compound	system	method	remark	infrared intensity (per cell, summed over both in-plane directions) [km/mol]
alpha-cristobalite SiO2 (101) surface carrying 4.9 × 10¹⁴ single silanols/cm²	band of the bend of SeH bonded to Hf (mixed with the torsion of OH bonded to Si; one mode per cell) at the reacting site after the step O-HfCl3* + H2Se → O-HfCl2(SeH)* + HCl (earlier: HfCl4 binds at O-H and loses Cl as HCl), lateral cell size 1.6 nm²	GGA-PBEsol	not checked against measurements; the product may have lower forms; less sure, as it couples to atoms that were held; rough, from few k-points	9.4